When Al₄SbAs₃ in P4̄3m, cubic (under uniaxial strain of +1.5% in the [001] direction) is calculated with GFN1-xTB (tight binding), the strain-induced change in total energy is 0.719 meV atom⁻¹ and the stress along the uniaxial loading direction (positive for tension) is 0.697 GPa.
When Cu₂Ta₂O₇ (copper tantalum oxide) in C2, monoclinic is calculated with DFT (PBE), the D_calc is 4.897 g cm⁻³, the average distance from each atom to its closest neighbor is 1.864 Å, the unit-cell edge length a is 9.445 Å, the b lattice parameter is 8.470 Å, the unit-cell edge length c is 5.988 Å and the β (conventional cell) is 121.7 degrees.
When Te (tellurium) in C2/m, monoclinic (at 4 GPa) is calculated with PET-OMAD-S (machine-learned potential), the enthalpy with the Pm3̄m phase taken as zero is -14.87 meV atom⁻¹.
When InGaSSe in P-3m1 (+3.6% biaxial strain in the (0001) plane) is calculated with PBE+D3(BJ), the mean atomic volume is 26 Å3/atom.